Simulation summary

With DFT (r2SCAN), we obtain for a Re_C center in Si2CN4 (Aea2) (remark: the spin is unsure) an unpaired-electron count n_unp at a net charge of -3 of 0.0, a Re local moment for q = +2 (PAW sphere) of 0.78 μB, a Re local moment for q = 0 (PAW sphere) of 0.52 μB and a Re local moment for q = -2 (PAW sphere) of 0.57 μB.

With r2SCAN+rVV10, we obtain for interstitial Pt in wurtzite CdSe (P63mc) (remark: the spin is unsure; a lower state may be missing) an unpaired-electron count n_unp at a net charge of +2 of 0.0, an unpaired-electron count n_unp at a net charge of +1 of 1, an unpaired-electron count n_unp at a net charge of 0 of 0.0 and a Pt local moment for q = +1 (PAW sphere) of 0.40 μB.

Calculations on Na on Sr's site in Aurivillius-phase SrBi2Ta2O9 (Cmc21) with DFT (r2SCAN) yield an unpaired-electron count n_unp at a net charge of +1 of 0.0, an unpaired-electron count n_unp at a net charge of 0 of 1 and an unpaired-electron count n_unp at a net charge of -1 of 0.0.

With DFT (r2SCAN), we obtain for a Sc_Sn center in ordered inverse spinel Zn2SnO4 (P4_122) an unpaired-electron count n_unp at a net charge of +1 of 0.0, an unpaired-electron count n_unp at a net charge of 0 of 1 and an unpaired-electron count n_unp at a net charge of -1 of 0.0.

With r2SCAN+rVV10, we obtain for vanadium on the Al site in Al2SbAs (P-4m2) (ordered alloy) an unpaired-electron count n_unp at a net charge of 0 of 2, an unpaired-electron count n_unp at a net charge of -1 of 3, a V local moment for q = 0 (PAW sphere) of 2.05 μB and a V local moment for q = -1 (PAW sphere) of 2.49 μB.

Calculations on a Re_Ga center in GaAl7N8 (Cm) (ordered alloy) with DFT (r2SCAN) (remark: the spin is unsure) yield an unpaired-electron count n_unp at a net charge of -2 of 0.0, a Re local moment for q = +3 (PAW sphere) of 0.74 μB, a Re local moment for q = +2 (PAW sphere) of 1.52 μB, a Re local moment for q = +1 (PAW sphere) of 0.80 μB and a Re local moment for q = -1 (PAW sphere) of 3.35 μB.

With DFT (r2SCAN), we obtain for an Ir_Zn center in MgZnO2 (Pmc2_1) (ordered alloy) (remark: the spin is unsure) an unpaired-electron count n_unp at a net charge of +3 of 0.0, an unpaired-electron count n_unp at a net charge of +2 of 1, an unpaired-electron count n_unp at a net charge of +1 of 2, an unpaired-electron count n_unp at a net charge of 0 of 3, an Ir local moment for q = +2 (PAW sphere) of 0.62 μB and an Ir local moment for q = +1 (PAW sphere) of 1.37 μB.

Calculations on Pd on Zn's site in zinc-blende ZnS (F-43m) with DFT (r2SCAN) (remark: the spin is unsure) yield an unpaired-electron count n_unp at a net charge of +1 of 3, an unpaired-electron count n_unp at a net charge of 0 of 2, an unpaired-electron count n_unp at a net charge of -1 of 1, an unpaired-electron count n_unp at a net charge of -2 of 0.0, a Pd local moment for q = +1 (PAW sphere) of 1.14 μB and a Pd local moment for q = 0 (PAW sphere) of 0.96 μB.

Calculations on a La_Sc center in C-type Sc2O3 (lattice site of multiplicity 8 and Wyckoff letter a, bonded to 6 O, bond lengths averaging 2.12 Å) with DFT (r2SCAN) yield an unpaired-electron count n_unp at a net charge of +2 of 0.0.

With r2SCAN+rVV10, we obtain for Ge on Mg's site in Mg3CdTe4 (P-43m) (an ordered alloy) an unpaired-electron count n_unp at a net charge of +2 of 0.0, an unpaired-electron count n_unp at a net charge of +1 of 1, an unpaired-electron count n_unp at a net charge of 0 of 0.0 and a Ge local moment for q = +1 (PAW sphere) of 0.13 μB.

With DFT (r2SCAN), we obtain for a Sc_Nb center in ferroelectric LiNbO3 (remark: the spin is unsure) an unpaired-electron count n_unp at a net charge of +4 of 2, an unpaired-electron count n_unp at a net charge of +1 of 1, an unpaired-electron count n_unp at a net charge of 0 of 0.0 and an unpaired-electron count n_unp at a net charge of -2 of 0.0.

With DFT (r2SCAN), we obtain for a Nb_Zr center in tetragonal ZrO2 (remark: the spin is unsure; a lower state may be missing) an unpaired-electron count n_unp at a net charge of -3 of 0.0.

Calculations on a Fe_i center in gamma-InSe (R3m) with r2SCAN+rVV10 (remark: a lower state may be missing) yield an unpaired-electron count n_unp at a net charge of +2 of 4, an unpaired-electron count n_unp at a net charge of +1 of 3, an unpaired-electron count n_unp at a net charge of 0 of 2, a Fe local moment for q = +2 (PAW sphere) of 3.47 μB, a Fe local moment for q = +1 (PAW sphere) of 2.89 μB and a Fe local moment for q = 0 (PAW sphere) of 2.18 μB.

Calculations on a Co_Ba center in rhombohedral BaTiO3 with DFT (r2SCAN) yield an unpaired-electron count n_unp at a net charge of +2 of 3, an unpaired-electron count n_unp at a net charge of 0 of 3 and an unpaired-electron count n_unp at a net charge of -1 of 2.

Calculations on B on Te's site in ZnTe (F-43m) with r2SCAN+rVV10 (remark: the spin is unsure) yield an unpaired-electron count n_unp at a net charge of +1 of 2, an unpaired-electron count n_unp at a net charge of 0 of 1, a B local moment for q = +1 (PAW sphere) of 0.38 μB and a B local moment for q = 0 (PAW sphere) of 0.22 μB.

Calculations on a C_Bi center in BiSbTe3 (P2/m) (ordered alloy) with r2SCAN+rVV10 yield an unpaired-electron count n_unp at a net charge of +1 of 0.0, an unpaired-electron count n_unp at a net charge of 0 of 1, an unpaired-electron count n_unp at a net charge of -1 of 0.0 and a C local moment for q = 0 (PAW sphere) of 0.23 μB.

With r2SCAN+rVV10, we obtain for interstitial Mo in MgZnSe2 (P-4m2) (an ordered alloy) (remark: the spin is unsure; a lower state may be missing) an unpaired-electron count n_unp at a net charge of +3 of 3, an unpaired-electron count n_unp at a net charge of +2 of 2, an unpaired-electron count n_unp at a net charge of +1 of 1, an unpaired-electron count n_unp at a net charge of 0 of 0.0, an unpaired-electron count n_unp at a net charge of -1 of 3 and a Mo local moment for q = +3 (PAW sphere) of 2.48 μB.

Calculations on an In_Bi center in alpha-Bi2Te3 with r2SCAN+rVV10 yield an unpaired-electron count n_unp at a net charge of 0 of 0.0, an unpaired-electron count n_unp at a net charge of -1 of 1 and an In local moment for q = -1 (PAW sphere) of 0.18 μB.

Calculations on Cr on Ce's site in ceria (CeO2) (Fm-3m) with DFT (r2SCAN) yield an unpaired-electron count n_unp at a net charge of +2 of 0.0, an unpaired-electron count n_unp at a net charge of 0 of 2 and a Cr local moment for q = 0 (PAW sphere) of 1.77 μB.

With DFT (r2SCAN), we obtain for a Re_W center in WO3 (P2_1/c) an unpaired-electron count n_unp at a net charge of +1 of 0.0 and an unpaired-electron count n_unp at a net charge of 0 of 1.